Simulation summary

r2SCAN run on La₂PtZn [No. 11] finished: formation enthalpy = -0.79 eV per atom
r²SCAN+rVV10 run on Fr₂AuBr [No. 166] finished: formation enthalpy = -1.05 eV per atom
r2SCAN run on YCoH₄ [No. 63] finished: formation enthalpy = -0.53 eV per atom
r2SCAN run on Fe₂Pd₆Sb [No. 69] finished: formation enthalpy = -0.23 eV per atom
r2SCAN run on HoPt₂Si [No. 62] finished: formation enthalpy = -1.27 eV per atom
r2SCAN run on EuCuIn₄ [No. 63] finished: formation enthalpy = -0.37 eV per atom
r2SCAN run on Au4Al2Sn [R-3m] finished: formation enthalpy = -0.23 eV per atom
r2SCAN run on V4Cr3Ir [P4/mmm] finished: formation enthalpy = -0.25 eV per atom
r²SCAN+rVV10 run on Cs₃Rb₂BaBr₆ [No. 12] finished: formation enthalpy = -1.94 eV per atom
r2SCAN run on LaY₆Al₂ [No. 12] finished: formation enthalpy = -0.18 eV per atom
r2SCAN run on BaSr4Mg [P4/mmm] finished: formation enthalpy = -0.01 eV per atom
r2SCAN run on PdCu₃Al₂ [No. 12] finished: formation enthalpy = -0.33 eV per atom
r2SCAN run on Sr₂CaTaO₆ [No. 12] finished: formation enthalpy = -3.04 eV per atom
r2SCAN run on TlAm₂F₈ [No. 12] finished: formation enthalpy = -3.47 eV per atom
r2SCAN run on ZrNiRuZn [No. 47] finished: formation enthalpy = -0.42 eV per atom
r2SCAN run on CoRu3 [Pmmn] finished: formation enthalpy = 0.12 eV per atom